Computed values

| compound | system | method | remark | result |
|---|---|---|---|---|
| decomposition of surface-bound CF₃CHO to surface-bound CF₃CO and H on Ir(111) with 3.9 coadsorbed N atoms per nm² | 1.03 nm² cell | harmonic transition-state theory on r2SCAN+rVV10//rev-vdW-DF2 | the same calculation in rev-vdW-DF2 missed its lab check on clean surfaces' barriers | log10 of the forward rate constant in s⁻¹ at 200 °C 12.4; log10 of the forward rate constant in s⁻¹ at 300 °C 12.4; log10 of the forward rate constant in s⁻¹ at 400 °C 12.5; 300 °C reverse rate constant per site at unit coverages, log10(k/s⁻¹) 6.6 |
| surface reaction (CH₃)₃CNH₂(ads) → CH₃C(CH₂)(CH₃)NH₂(ads) + H(ads) on Cp-covered Mo(110) (2.3 Cp nm⁻²) | 1.75 nm² cell | harmonic transition-state theory on r2SCAN+rVV10//rev-vdW-DF2 | the same calculation in rev-vdW-DF2 missed its lab check on clean surfaces' barriers; may be too fast, as any rise to the separated fragments isn't counted | log10 of the forward rate constant in s⁻¹ at 200 °C 5.9; log10 of the forward rate constant in s⁻¹ at 300 °C 7.1; log10 of the forward rate constant in s⁻¹ at 400 °C 7.9 |
| the reaction HCOOH* → COOH* + H* on Ru(10-15) precovered with 8.9 CO per nm² | 1.35 nm² cell | harmonic transition-state theory on rev-vdW-DF2 | this method missed its lab check on clean surfaces' barriers; the layer rearranges into a higher form than its reference, and a lower one may exist; the barrier may be too high, as the path starts above the reactants' lowest state; the search may have missed a lower arrangement of the layer | log10 of the forward rate constant in s⁻¹ at 200 °C 8.1; log10 of the forward rate constant in s⁻¹ at 300 °C 8.9; log10 of the forward rate constant in s⁻¹ at 400 °C 9.5; 300 °C reverse rate constant per site at unit coverages, log10(k/s⁻¹) 7.6 |
| step in which adsorbed RhCl(CO)₂ and adsorbed Si react to give adsorbed Rh(CO)₂ and adsorbed SiCl on Rh(100) | - | harmonic transition-state theory on r2SCAN+rVV10//rev-vdW-DF2 | the same calculation in rev-vdW-DF2 missed its lab check on barriers; a lower path, on which other bonds change too, may exist | log10 k_fwd (s⁻¹ per site, unit coverages) at 200 °C 2.4; log10 k_fwd (s⁻¹ per site, unit coverages) at 300 °C 4.3; log10 k_fwd (s⁻¹ per site, unit coverages) at 400 °C 5.6; 300 °C reverse rate constant per site at unit coverages, log10(k/s⁻¹) 2.3 |